We ran HSE06-D3(BJ) on r²SCAN+rVV10 geometries on a lone HCl molecule on free-standing monolayer h-BN with a 10-atom double-hexagon pore, one H bonded to each of its 8 edge atoms (the relaxed defect's two sides differ, and one is called the upper) (remark: r2SCAN+rVV10 missed its lab check on the few such cases measured) and found that its adsorption energy (in its physisorption well on the upper side on the way in, negative if bound) is -0.213 eV. We ran DD-PBE0 on HSE06 geometries on the point defect Os_Ti in rutile TiO2 (P42/mnm) (charge -1, spin 1/2, about C2h symmetry, nucleus: O with 3 Ti at 1.92 to 2.03 Å, 4.09 Å from the atom with the most spin, mean of 4 alike) and found that its ¹⁷O A_iso is -0.30 MHz, its axial component of the ¹⁷O hyperfine tensor, (A∥ − A_iso)/2 is -0.27 MHz and its Voronoi atomic spin population ρ is 0.001 electrons. We ran DD-RSH-CAM on the point defect F_i in B-Nb2O5 (remark: a lower state may be missing; a further charge may be stable; this method missed its lab check) and found that its lowest stable defect charge state is -1 e. When the gas-phase dissociative ionization e⁻ + AsMe2(NiPr2) → AsMe2⁺ + NiPr2 + 2 e⁻ is calculated with ωB97M-V//ωB97X-D3(BJ) (remark: not checked against measurements), the thermochemical reaction threshold ΔE(0 K) is 10.13 eV. We ran LAK on r²SCAN geometries on an O atom (bonded to 2 In and 2 Zn; 3.15 Å from the defect) at an O vacancy holding one H (charge -1; as H on metal; the missing O was bonded to 3 In and 1 Zn; nearest metals In at 2.0 Å, In at 2.0 Å, Zn at 2.3 Å, In at 2.7 Å and Zn at 3.2 Å) in amorphous In-Ga-Zn oxide (In:Ga:Zn = 4:2:3) (remark: such values missed their lab check; a learned potential made the glass; it may ionize in a larger cell; metals trap two of the electrons, and in HSE06 such forms are almost never as stable as charge +1) and found that its C_Q (e²qQ/h) of ¹⁷O is 2.07 MHz. We ran DD-PBE0 on HSE06 geometries on Se on As's site next to a vacancy of Ga in zinc-blende GaAs (F-43m) (charge 0, spin 1, about Cs symmetry, nucleus: As with 4 Ga at 2.45 to 2.47 Å, 4.08 Å from the atom with the most spin, mean of 2 alike) (remark: the ground state is unsure; the isotropic part lacks core polarization) and found that its ⁷⁵As isotropic hyperfine coupling constant a_iso is 6.13 MHz and its axial component T of the As-75 hyperfine tensor (A∥ = a_iso + 2T) is 9.11 MHz. We ran ωB97M-V/C-PCM//B3LYP-D4 on Zr-O bond breaking by H3PO4(aq) in ZrO2 modeled as a ZrF3-OZr(OH)3 cluster (3 further explicit waters, etchant at 1 mol/L, a path on which the metal first binds the new group) (remark: this method missed its lab check; includes the metal's uptake of water; the metal may hold too few waters; forms with a further bridge, which can be much lower, were left out) and found that its free energy of the Zr–O bond-breaking transition state TS4 relative to the isolated reactants at 25 °C is -136.6 kJ mol⁻¹ and its relative free energy of the product complex (PC) at 25 °C, with the sum of the isolated reactants set to zero is -122.5 kJ mol⁻¹. We ran r²SCAN ΔSCF on r²SCAN+rVV10 geometries on a surface Co atom (bonded to 9 Co, and to In of the adsorbate; level with the adsorbate-free surface's top heavy atom; one of 2 alike) beside reacted InCl3 (split into In (on Co) and 3 × Cl (on Co)) on bare Co(0001) surface (coverage 1.19 per nm²) (remark: its lab check passed, but had no case like this; other products may be lower; about the mean of a spin-split line) and found that its EB(Co 2p3/2) − EB(substrate Co 2p3/2) is -0.05 eV, its initial-state contribution to the substrate-referenced cobalt 2p3/2 binding-energy shift is -0.13 eV and its relaxation contribution to the Co 2p3/2 chemical shift with respect to the substrate peak is 0.08 eV. We ran TASK on r²SCAN geometries on AlAs (F-43m) with Sn on 1.56% of the Al sites (3.4×10²⁰ cm⁻³) (periodic array of neutral dopants, at the undoped r2SCAN lattice, no spin-orbit coupling) (remark: the same calculation in HSE06 missed its lab check; dopant states pin the Fermi level, so the carrier count is an estimate) and found that its Drude effective mass of the dopant-free host with as many conduction electrons, modelled with rigid bands is 0.323 m0 and its unscreened plasma energy of the undoped host in the rigid-band approximation at the same electron concentration is 0.566 eV. When an O atom (bonded to 2 Ga and 1 Zn; 2.18 Å from the defect) at interstitial H (charge +1; as a hydroxyl; nearest metals Zn at 2.3 Å, Ga at 2.4 Å, Zn at 2.8 Å, Ga at 3.0 Å and Ga at 3.1 Å) in amorphous Ga-Zn oxide (Ga:Zn = 2:1) is calculated with r2SCAN (remark: such values missed their lab check; a learned potential made the glass; the sign means little, as η is near 1), the C_Q (e²qQ/h) of ¹⁷O is -4.32 MHz and the EFG tensor asymmetry is 1. We ran ωB97X-D3(BJ) on the transition state of the gas-phase protolysis Mo((CH3)3CN)2Cl2 + N2H4 → Mo((CH3)3CN)2(NH2NH)Cl + HCl (singlet path, step 1 of 2) and found that its imaginary frequency magnitude is 25 cm-1, its Cl···H separation in the additional bonding contact between the reactants is 2.16 angstrom, its order of the additional chlorine-hydrogen bond between the two reacting species from Mayer analysis is 0.17 and its total Hirshfeld charge of the reactant 1 fragment is -0.32 e. We ran PBEsol on HSE06 geometries on B_Al–N_i in wurtzite AlN (charge +1, spin 1, about Cs symmetry, nucleus: Al with 4 N at 1.84 to 1.89 Å, 2.66 Å from the atom with the most spin, mean of 2 alike) (remark: the ground state is unsure) and found that its ²⁷Al quadrupolar coupling constant is 11.7 MHz and its Voronoi atomic spin population ρ is 0.033 electrons.